Computed values

When free holes in ZrHfO4 [P-1] is calculated with r2SCAN + spin-orbit coupling, the Seebeck coefficient α for a doping density of 1e+18/cm³ at 900 K is 792 μV K⁻¹, the Seebeck coefficient α for a doping density of 1e+19/cm³ at 900 K is 594 μV K⁻¹, the Seebeck coefficient α for a doping density of 1e+20/cm³ at 900 K is 396 μV K⁻¹ and the Seebeck coefficient α for a doping density of 1e+21/cm³ at 900 K is 199 μV K⁻¹.
We ran HSE06 + spin-orbit coupling on n-type carriers in As2TeSe2 [R-3m] and found that its Seebeck coefficient α for a doping density of 1e+18/cm³ at 900 K is -205 μV K⁻¹, its Seebeck coefficient α for a doping density of 1e+19/cm³ at 900 K is -321 μV K⁻¹, its Seebeck coefficient α for a doping density of 1e+20/cm³ at 900 K is -212 μV K⁻¹ and its Seebeck coefficient α for a doping density of 1e+21/cm³ at 900 K is -101 μV K⁻¹.
When n-type carriers in Al2SbP [P-4m2] is calculated with r2SCAN + spin-orbit coupling (remark: The undoped crystal's own electrons and holes change the coefficient by 10 μV/K or more up to 10¹⁸ per cm³ at 900 K, and the second set's often at heavier doping and lower temperature too. Those values hang on the gap, and on giving electrons and holes the same relaxation time. r2SCAN usually makes a gap too narrow. HSE06 gives these bands a gap of 1.05 eV), the Seebeck coefficient α for a doping density of 1e+18/cm³ at 900 K is -465 μV K⁻¹, the Seebeck coefficient α for a doping density of 1e+19/cm³ at 900 K is -346 μV K⁻¹ and the Seebeck coefficient α for a doping density of 1e+20/cm³ at 900 K is -169 μV K⁻¹.
We ran r2SCAN + spin-orbit coupling on n-type carriers in olivine-type Mg2SiS4 [Pnma] and found that its Seebeck coefficient α for a doping density of 1e+18/cm³ at 900 K is -580 μV K⁻¹, its Seebeck coefficient α for a doping density of 1e+19/cm³ at 900 K is -384 μV K⁻¹, its Seebeck coefficient α for a doping density of 1e+20/cm³ at 900 K is -205 μV K⁻¹ and its Seebeck coefficient α for a doping density of 1e+21/cm³ at 900 K is -90 μV K⁻¹.
When free holes in HfSc2MgS6 [R3] is calculated with r2SCAN + spin-orbit coupling, the Seebeck coefficient α for a doping density of 1e+18/cm³ at 900 K is 706 μV K⁻¹, the Seebeck coefficient α for a doping density of 1e+19/cm³ at 900 K is 509 μV K⁻¹, the Seebeck coefficient α for a doping density of 1e+20/cm³ at 900 K is 317 μV K⁻¹ and the Seebeck coefficient α for a doping density of 1e+21/cm³ at 900 K is 156 μV K⁻¹.
We ran HSE06 + spin-orbit coupling on n-type carriers in ZnCd2Te2Se [Cmc21] and found that its Seebeck coefficient α for a doping density of 1e+18/cm³ at 900 K is -361 μV K⁻¹ and its Seebeck coefficient α for a doping density of 1e+19/cm³ at 900 K is -178 μV K⁻¹.
We ran HSE06 + spin-orbit coupling on n-type carriers in Ta2SnSrO7 [I-4m2] and found that its Seebeck coefficient α for a doping density of 1e+18/cm³ at 900 K is -597 μV K⁻¹, its Seebeck coefficient α for a doping density of 1e+19/cm³ at 900 K is -400 μV K⁻¹, its Seebeck coefficient α for a doping density of 1e+20/cm³ at 900 K is -209 μV K⁻¹ and its Seebeck coefficient α for a doping density of 1e+21/cm³ at 900 K is -53 μV K⁻¹.
When n-type carriers in cinnabar HgTe is calculated with r2SCAN + spin-orbit coupling (remark: The undoped crystal's own electrons and holes change the coefficient by 10 μV/K or more up to 10¹⁹ per cm³ at 900 K, and the second set's often at heavier doping and lower temperature too. Those values hang on the gap, and on giving electrons and holes the same relaxation time. r2SCAN usually makes a gap too narrow. HSE06 gives these bands a gap of 0.89 eV), the Seebeck coefficient α for a doping density of 1e+18/cm³ at 900 K is -362 μV K⁻¹, the Seebeck coefficient α for a doping density of 1e+19/cm³ at 900 K is -424 μV K⁻¹, the Seebeck coefficient α for a doping density of 1e+20/cm³ at 900 K is -253 μV K⁻¹ and the Seebeck coefficient α for a doping density of 1e+21/cm³ at 900 K is -105 μV K⁻¹.
We ran r2SCAN + spin-orbit coupling on free holes in double perovskite ScCa2SbO6 and found that its Seebeck coefficient α for a doping density of 1e+18/cm³ at 900 K is 898 μV K⁻¹, its Seebeck coefficient α for a doping density of 1e+19/cm³ at 900 K is 700 μV K⁻¹, its Seebeck coefficient α for a doping density of 1e+20/cm³ at 900 K is 501 μV K⁻¹ and its Seebeck coefficient α for a doping density of 1e+21/cm³ at 900 K is 304 μV K⁻¹.
We ran r2SCAN + spin-orbit coupling on free holes in HgAsP [P3m1] (remark: The undoped crystal's own electrons and holes change the coefficient by 10 μV/K or more up to 10¹⁹ per cm³ at 600 K and up to 10¹⁹ at 900 K, and the second set's often at heavier doping and lower temperature too. Those values, of which some even have their sign reversed, hang on the gap, and on giving electrons and holes the same relaxation time. r2SCAN usually makes a gap too narrow. HSE06 gives these bands a gap of 0.61 eV) and found that its Seebeck coefficient α for a doping density of 1e+18/cm³ at 900 K is -106 μV K⁻¹, its Seebeck coefficient α for a doping density of 1e+19/cm³ at 900 K is 106 μV K⁻¹, its Seebeck coefficient α for a doping density of 1e+20/cm³ at 900 K is 259 μV K⁻¹ and its Seebeck coefficient α for a doping density of 1e+21/cm³ at 900 K is 110 μV K⁻¹.
We ran r2SCAN + spin-orbit coupling on free holes in WAl2O6 [P-31m] and found that its Seebeck coefficient α for a doping density of 1e+18/cm³ at 900 K is 750 μV K⁻¹, its Seebeck coefficient α for a doping density of 1e+19/cm³ at 900 K is 553 μV K⁻¹, its Seebeck coefficient α for a doping density of 1e+20/cm³ at 900 K is 359 μV K⁻¹ and its Seebeck coefficient α for a doping density of 1e+21/cm³ at 900 K is 191 μV K⁻¹.
We ran r2SCAN + spin-orbit coupling on free holes in WSr3O6 [P21/c] (remark: The holes are so heavy that they may hop rather than move in bands, which the calculation assumes) and found that its Seebeck coefficient α for a doping density of 1e+18/cm³ at 900 K is 843 μV K⁻¹, its Seebeck coefficient α for a doping density of 1e+19/cm³ at 900 K is 645 μV K⁻¹, its Seebeck coefficient α for a doping density of 1e+20/cm³ at 900 K is 446 μV K⁻¹ and its Seebeck coefficient α for a doping density of 1e+21/cm³ at 900 K is 247 μV K⁻¹.
When n-type carriers in Si2CN4 [Aea2] is calculated with r2SCAN + spin-orbit coupling, the Seebeck coefficient α for a doping density of 1e+18/cm³ at 900 K is -734 μV K⁻¹, the Seebeck coefficient α for a doping density of 1e+19/cm³ at 900 K is -536 μV K⁻¹, the Seebeck coefficient α for a doping density of 1e+20/cm³ at 900 K is -340 μV K⁻¹ and the Seebeck coefficient α for a doping density of 1e+21/cm³ at 900 K is -163 μV K⁻¹.
When n-type carriers in AlNaF4 [Cmcm] is calculated with r2SCAN + spin-orbit coupling, the Seebeck coefficient α for a doping density of 1e+18/cm³ at 900 K is -566 μV K⁻¹, the Seebeck coefficient α for a doping density of 1e+19/cm³ at 900 K is -369 μV K⁻¹ and the Seebeck coefficient α for a doping density of 1e+20/cm³ at 900 K is -182 μV K⁻¹.
We ran HSE06 + spin-orbit coupling on n-type carriers in CaSrTeSe [R3m] and found that its Seebeck coefficient α for a doping density of 1e+18/cm³ at 900 K is -626 μV K⁻¹, its Seebeck coefficient α for a doping density of 1e+19/cm³ at 900 K is -428 μV K⁻¹, its Seebeck coefficient α for a doping density of 1e+20/cm³ at 900 K is -236 μV K⁻¹ and its Seebeck coefficient α for a doping density of 1e+21/cm³ at 900 K is -83 μV K⁻¹.
When free holes in Ca3AsN [Pnma] is calculated with HSE06 + spin-orbit coupling, the Seebeck coefficient α for a doping density of 1e+18/cm³ at 900 K is 617 μV K⁻¹, the Seebeck coefficient α for a doping density of 1e+19/cm³ at 900 K is 420 μV K⁻¹, the Seebeck coefficient α for a doping density of 1e+20/cm³ at 900 K is 236 μV K⁻¹ and the Seebeck coefficient α for a doping density of 1e+21/cm³ at 900 K is 94 μV K⁻¹.
When free holes in Sn2TiO6 [P42/mnm] is calculated with HSE06 + spin-orbit coupling, the Seebeck coefficient α for a doping density of 1e+18/cm³ at 900 K is 695 μV K⁻¹, the Seebeck coefficient α for a doping density of 1e+19/cm³ at 900 K is 497 μV K⁻¹, the Seebeck coefficient α for a doping density of 1e+20/cm³ at 900 K is 302 μV K⁻¹ and the Seebeck coefficient α for a doping density of 1e+21/cm³ at 900 K is 130 μV K⁻¹.
When n-type carriers in In2(C2O4)(SeO3)2·4H2O [P-1] is calculated with r2SCAN + spin-orbit coupling (remark: The electrons are so heavy that they may hop rather than move in bands, which the calculation assumes), the Seebeck coefficient α for a doping density of 1e+18/cm³ at 900 K is -749 μV K⁻¹, the Seebeck coefficient α for a doping density of 1e+19/cm³ at 900 K is -550 μV K⁻¹, the Seebeck coefficient α for a doping density of 1e+20/cm³ at 900 K is -351 μV K⁻¹ and the Seebeck coefficient α for a doping density of 1e+21/cm³ at 900 K is -143 μV K⁻¹.
We ran HSE06 + spin-orbit coupling on n-type carriers in WInLaO6 [P-31c] and found that its Seebeck coefficient α for a doping density of 1e+18/cm³ at 900 K is -661 μV K⁻¹, its Seebeck coefficient α for a doping density of 1e+19/cm³ at 900 K is -463 μV K⁻¹, its Seebeck coefficient α for a doping density of 1e+20/cm³ at 900 K is -272 μV K⁻¹ and its Seebeck coefficient α for a doping density of 1e+21/cm³ at 900 K is -113 μV K⁻¹.
We ran HSE06 + spin-orbit coupling on n-type carriers in CdK4As2 [R-3m] and found that its Seebeck coefficient α for a doping density of 1e+18/cm³ at 900 K is -464 μV K⁻¹, its Seebeck coefficient α for a doping density of 1e+19/cm³ at 900 K is -271 μV K⁻¹ and its Seebeck coefficient α for a doping density of 1e+20/cm³ at 900 K is -108 μV K⁻¹.
When free holes in WTiCaO6 [P-31c] is calculated with r2SCAN + spin-orbit coupling, the Seebeck coefficient α for a doping density of 1e+18/cm³ at 900 K is 859 μV K⁻¹, the Seebeck coefficient α for a doping density of 1e+19/cm³ at 900 K is 661 μV K⁻¹, the Seebeck coefficient α for a doping density of 1e+20/cm³ at 900 K is 463 μV K⁻¹ and the Seebeck coefficient α for a doping density of 1e+21/cm³ at 900 K is 266 μV K⁻¹.
We ran r2SCAN + spin-orbit coupling on n-type carriers in C10H14B2CdCl4N2O4 [P-1] (remark: The electrons are so heavy that they may hop rather than move in bands, which the calculation assumes) and found that its Seebeck coefficient α for a doping density of 1e+18/cm³ at 900 K is -741 μV K⁻¹, its Seebeck coefficient α for a doping density of 1e+19/cm³ at 900 K is -543 μV K⁻¹, its Seebeck coefficient α for a doping density of 1e+20/cm³ at 900 K is -344 μV K⁻¹ and its Seebeck coefficient α for a doping density of 1e+21/cm³ at 900 K is -144 μV K⁻¹.
We ran r2SCAN + spin-orbit coupling on electrons in K2GeAs2 [Ibam] (remark: The undoped crystal's own electrons and holes change the coefficient by 10 μV/K or more up to 10¹⁸ per cm³ at 900 K, and the second set's often at heavier doping and lower temperature too. Those values hang on the gap, and on giving electrons and holes the same relaxation time. r2SCAN usually makes a gap too narrow. HSE06 gives these bands a gap of 1.58 eV) and found that its Seebeck coefficient α for a doping density of 1e+18/cm³ at 900 K is -618 μV K⁻¹, its Seebeck coefficient α for a doping density of 1e+19/cm³ at 900 K is -553 μV K⁻¹, its Seebeck coefficient α for a doping density of 1e+20/cm³ at 900 K is -358 μV K⁻¹ and its Seebeck coefficient α for a doping density of 1e+21/cm³ at 900 K is -172 μV K⁻¹.
We ran HSE06 + spin-orbit coupling on n-type carriers in TlK [P63/mmc] and found that its Seebeck coefficient α for a doping density of 1e+18/cm³ at 900 K is -1 μV K⁻¹, its Seebeck coefficient α for a doping density of 1e+19/cm³ at 900 K is -8 μV K⁻¹, its Seebeck coefficient α for a doping density of 1e+20/cm³ at 900 K is -75 μV K⁻¹ and its Seebeck coefficient α for a doping density of 1e+21/cm³ at 900 K is -134 μV K⁻¹.